Calculated properties

When MoO2Cl2 adsorbed on a full inhibitor layer of aniline (bound by aniline → C6H6N* + H*; 1.7 per nm²), less one molecule per cell, on bare amorphous HfO2 (1.19 nm² cell) is calculated with r2SCAN+rVV10 (remark: one patch of a glass that a learned potential made; the reference layer relaxed to a lower form), the closest Cl···Hf contact, Cl of the molecule to Hf of the surface is 3.06 Å, the closest Mo···O contact, Mo of the molecule to O of the surface is 2.06 Å, the closest O···Hf contact, O of the molecule to Hf of the surface is 1.96 Å, the z-position of the precursor Mo relative to the top heavy atom of the undisturbed layer is -1.2 Å and the net Bader charge of the adsorbed molecule is -0.78 e.